Formula, Space group, Case, Method, Remark, Result
tetragonal TiAl3, "I4/mmm, #139", "aluminum-site cadmium, energetically preferred site among the inequivalent ones", RPBE on r²SCAN geometries, not checked against measurements, dissolution energy of Cd with elemental bulk Cd and Al as reference states 1.16 eV
tetragonal IrO2, "P4_2/mnm, #136", "iridium-site rhodium, chemical potentials bounded by the elemental phases or spontaneous vacancy formation, competing compounds not considered", RPBE on r²SCAN geometries, not checked against measurements, dissolution energy of Rh from bulk Rh (Ir-rich) -0.23 eV; dissolution energy of Rh from bulk Rh (O-rich) -2.05 eV
tetragonal RuO2, "P4_2/mnm, #136", "argon at an interstitial site, lowest-energy site, Ar coordinated by 7 O and 1 Ru, host Ru atoms pushed off their lattice sites, referenced to Ar gas", r²SCAN+rVV10 on rescaled r²SCAN geometries, "not checked against measurements; run without spin, though r2SCAN would give the crystal moments; the small cell strains the interstitial, raising its energy", solution energy without ZPE correction 8.60 eV; energy of solution corrected for zero-point vibrations using r2SCAN frequencies 8.65 eV
added Co atom in a-GeO2, -, "charge state +3, EF at midgap, averaged over the lowest-energy site of each cell", PBEsol on r²SCAN geometries, not checked against measurements; a learned potential made the glass, insertion energy relative to bulk Co 3.03 eV; E_sol (ref. free Co atom) -2.79 eV
cubic TiC, "Fm-3m, #225", antimony at an interstitial site, optB86b-vdW on r²SCAN geometries, not checked against measurements; it pushes an atom of C off its site, heat of solution of Sb from bulk antimony 9.27 eV
"extra iridium atom in a bond-switched, ordinary-density glassy SiO2 model", -, "charge state +1, EF at midgap, averaged over the lowest-energy site of each cell", r²SCAN+rVV10 on r²SCAN geometries, not checked against measurements; the glass is a bond-switching model, insertion energy relative to bulk Ir 5.56 eV; E_sol (ref. free Ir atom) -2.02 eV
amorphous TiSi2O6, -, "one CO2 molecule, at one cell's lowest site, centred 2.98 Å from the nearest atom of the undisturbed glass, closest contact O to Ti 2.88 Å", r²SCAN+rVV10, "not checked against measurements; a learned potential made the glass; for the intact gas, which may also react with the glass", E(host + dissolved gas) − E(host) − E(free gas) -0.55 eV; solution-energy zero-point correction ΔE_ZPE 0.02 eV
hexagonal Ta2AlC, "P6_3/mmc, #194", germanium at an interstitial site, RPBE on r²SCAN geometries, not checked against measurements, heat of solution of Ge from bulk germanium 2.48 eV
hexagonal TiB2, "P6/mmm, #191", "chlorine trapped by the titanium vacancy, Cl neighbouring 6 B and 2 Ti, vacancy creation included, Cl from HCl precursor giving off H2, Ti removed to its elemental phase", r2SCAN meta-GGA, not checked against measurements, solution energy without ZPE correction 11.44 eV; ZPE-corrected solution energy 11.44 eV
cubic IrAl, "Pm-3m, #221", iridium-site vanadium, r2SCAN meta-GGA, not checked against measurements; the ideal crystal is unstable in this method, dissolution energy of V with elemental bulk V and Ir as reference states 0.91 eV
extra bismuth atom in porous organosilicate glass (SiCOH) with a 2:3 methyl-to-Si ratio, -, "charge state +2, EF at midgap, averaged over the lowest-energy site of each cell", PBEsol on r²SCAN geometries, not checked against measurements; the glass is a bond-switching model, insertion energy relative to bulk Bi 5.18 eV; E_sol (ref. free Bi atom) 2.28 eV
hexagonal TaB2, "P6/mmm, #191", tantalum-site tin, RPBE on r²SCAN geometries, not checked against measurements, dissolution energy of Sn with elemental bulk Sn and Ta as reference states 6.48 eV
cubic RuSi, "Pm-3m, #221", ruthenium-site nickel, r2SCAN meta-GGA, not checked against measurements, dissolution energy of Ni with elemental bulk Ni and Ru as reference states 1.59 eV
orthorhombic TiSi2, "Fddd, #70", "titanium-site beryllium, chemical potentials bounded by the elemental phases or spontaneous vacancy formation, competing compounds not considered", r2SCAN meta-GGA, not checked against measurements, dissolution energy of Be from bulk Be (Ti-rich) 4.01 eV; dissolution energy of Be from bulk Be (Si-rich) 2.42 eV
added Co atom in a-La2Hf2O7, -, "charge state +1, EF at midgap, averaged over the lowest-energy site of each cell", PBEsol on r²SCAN geometries, not checked against measurements; a learned potential made the glass; the glass settled further in some cells, insertion energy relative to bulk Co 1.80 eV; E_sol (ref. free Co atom) -4.02 eV
glassy Sc2O3, -, "one H2 molecule, most stable site in a single supercell, center 1.95 Å from the nearest unperturbed host atom, shortest guest–host distance d(H–O) = 1.85 Å", rev-vdW-DF2 on r²SCAN+rVV10 geometries, "not checked against measurements; a learned potential made the glass; bonds of the glass change; for the intact gas, which may also react with the glass", E(host + dissolved gas) − E(host) − E(free gas) 0.76 eV
orthorhombic IrSi, "Pnma, #62", silicon-site yttrium, optB86b-vdW on r²SCAN geometries, not checked against measurements, dissolution energy of Y with elemental bulk Y and Si as reference states 1.45 eV
hexagonal V2AlC, "P6_3/mmc, #194", "chlorine trapped by the carbon vacancy, chlorine absorbed from gaseous Cl2 at a site bordered by 6 V, counting the cost of creating the vacancy by moving one C to its elemental phase", RPBE on rescaled r²SCAN geometries, not checked against measurements, solution energy without ZPE correction 4.05 eV; energy of solution corrected for zero-point vibrations using r2SCAN frequencies 4.11 eV
orthorhombic Ni2Si, "Pnma, #62", "phosphorus trapped by the nickel vacancy, P–vacancy complex on the most favourable inequivalent Ni site, 8-fold Ni coordination, with one Si displaced from its own site into an Ni site, with vacancy formation, P reference P2 gas, Ni reservoir the pure element", RPBE on rescaled r²SCAN geometries, not checked against measurements, solution energy without ZPE correction 1.40 eV; energy of solution corrected for zero-point vibrations using r2SCAN frequencies 1.44 eV
added Zr atom in a-Ta39Al14N47, -, "starting positions at the largest voids, after relaxation, mean over sites", PBEsol on r²SCAN geometries, not checked against measurements; a learned potential made the glass, insertion energy relative to bulk Zr -0.80 eV
NiAl, Pm-3m, "Sc on Al's site, rich limits set by the pure elements or spontaneous vacancies, ignoring other compounds", optB86b-vdW on r²SCAN geometries, not checked against measurements, dissolution energy of Sc from bulk Sc (Ni-rich) -0.89 eV; dissolution energy of Sc from bulk Sc (Al-rich) 0.17 eV
glassy Al2SiO5, -, "one Ne atom, most stable site in a single supercell, center 2.95 Å from the nearest unperturbed host atom, shortest guest–host distance d(Ne–O) = 2.98 Å", PBE0-D3(BJ) on r²SCAN+rVV10 geometries, not checked against measurements; a learned potential made the glass; bonds of the glass change, E(host + dissolved gas) − E(host) − E(free gas) -0.08 eV
tetragonal NbAl3, "I4/mmm, #139", niobium-site silver, RPBE on r²SCAN geometries, not checked against measurements, dissolution energy of Ag with elemental bulk Ag and Nb as reference states 2.38 eV
glassy GeSe2, -, "one Kr atom, most stable site in a single supercell, center 3.34 Å from the nearest unperturbed host atom, shortest guest–host distance d(Kr–Se) = 3.67 Å", PBE0-D3(BJ) on r²SCAN+rVV10 geometries, not checked against measurements; a learned potential made the glass, E(host + dissolved gas) − E(host) − E(free gas) -0.22 eV